When an H atom (neighbours Ga at 1.67 Å (which has 3 O), Zn at 1.69 Å (3 O); nearest O at 2.48 and 2.51 Å; H at 2.27 Å) at an O vacancy holding two H (charge 0; as two H on metals; the missing O was bonded to 3 In and 1 Ga; nearest metals Ga at 1.7 Å, In at 2.1 Å, In at 2.3 Å, In at 2.6 Å and Zn at 3.4 Å) in InGaZnO₄ with an amorphous structure is calculated with DFT (r2SCAN) (remark: such values missed their lab check, which had only other elements; a learned potential made the glass), the ²H QCC (C_Q) is 0.095 MHz and the asymmetry ηQ of the quadrupole coupling tensor is 0.03.